Computed values

At the LDA on r2SCAN+rVV10 geometries level, a free-standing (101) slab of monoclinic (P21/c) Hf₀.₅Zr₀.₅O₂ with 8 cation layers (Hf and Zr in alternate planes, with 2 H2O taken up on each face per 41 Å² cell) (remark: not checked against measurements) shows an energy relative to the bulk monoclinic (P21/c) phase and free H2O at 0 K of 78.0 meV per cation. At the PBEsol on r2SCAN+rVV10 geometries level, a free-standing (011) film of 8 cation layers cut from antipolar orthorhombic (Pbca) HfO2 (indexed on a 10.0 × 5.2 × 5.0 Å cell, with 6 H2O taken up on each face per 72 Å² cell) (remark: not checked against measurements) shows an energy relative to the bulk monoclinic (P21/c) phase and free H2O at 0 K of -22.2 meV per cation and an energy of the crystal that it was cut from relative to the bulk monoclinic (P21/c) phase of 42.3 meV per cation.